zirconium palladium aluminum silicide (Zr3PdAl3Si2) [P-62m] | r²SCAN | shear modulus: 63.8 GPa | Young's modulus: 166 GPa | Poisson ratio: 0.30 | density: 5.63 g/cm³ | hydrostatic bulk modulus: 141 GPa | universal anisotropy index: 0.68